Simulation summary

Y$_{2}$MnTe$_{7}$ (space group Cmmm) by r2SCAN+rVV10 => density 6.39 g/cm³, energy above competing phases 36 meV/atom, cohesive energy 3.91 eV/atom, states at Fermi level 0.26 per eV per atom
K$_{4}$Dy$_{3}$BiS$_{8}$ (space group R$\bar{3}$m), (10$\bar{1}$4) surface plane by DFT-r2SCAN => surface energy 0.90 J/m2